r²SCAN predicts that Al4Cr (I4/m, tetragonal) (nonmagnetic calculation) has a calculated band gap E_g of 0.00 eV.
optPBE-vdW predicts that Ni4Co2FeMn (Pmm2, orthorhombic) (in the unit cell of MnFePd2Ni4) has a calculated band gap E_g of 0.00 eV.
HSE predicts that SnZrSi2O8 (I-4, tetragonal) ((001)-plane biaxial strain: +3%, cell clamped out of plane) has a calculated band gap E_g of 4.09 eV.
HSE predicts that Zr4GeC2Se (P-6m2, hexagonal) has a calculated band gap E_g of 0.00 eV.
LDA gives MoW2S8 (P-3m1) a calculated band gap E_g of 0.00 eV.
HSE06+D3 predicts that carbon ditelluride (Cmce, orthorhombic) has a calculated band gap E_g of 1.48 eV.
GGA-PBEsol gives AgPO3 (R-3) a calculated band gap E_g of 1.16 eV.
r²SCAN predicts that Hg4Cd2S3Se3 (Cm, monoclinic) (under biaxial strain of -0.8% in the (100) plane) (remark: doubtful: the gap is so narrow that the bands may be crossed or inverted) has a calculated band gap E_g of 0.02 eV.
r²SCAN gives AlInScAg (Pmmm, orthorhombic) (uniaxial strain ε = -0.75% along [010]) a calculated band gap E_g of 0.00 eV.
SOGGA predicts that TaGe2 (Pnma) (on the lattice of MoGe2) has a calculated band gap E_g of 0.00 eV. In experiments on unstrained TaGe2 (C40, P6222), the band gap is 0 eV (a metal, no gap).
HSE gives Co2CuIn4 (C2/m) a calculated band gap E_g of 0.00 eV.
LDA gives In2BAs3 (I4/mmm) a calculated band gap E_g of 0.00 eV.
PBEsol+DMFT gives MnFe2Al (P4/mmm) (on the lattice of MnFe2Ga) a calculated band gap E_g of 0.00 eV.
r²SCAN predicts that NbCsRb2O4 (I-42m, tetragonal) (sheared by +4.5% between the [001] and [100] axes) has a calculated band gap E_g of 4.03 eV.
GGA-PBEsol predicts that chromium sesquisulfide (R-3c, rhombohedral) (remark: doubtful: the gap is so narrow that the bands may be crossed or inverted) has a calculated band gap E_g of 0.06 eV. In the lab, Cr2S3 (phase not stated) shows a band gap of 0.9 eV (n-type).
TASK predicts that ordered Hf0.5Zr0.5Si2C3 (Cm, monoclinic) has a calculated band gap E_g of 0.91 eV.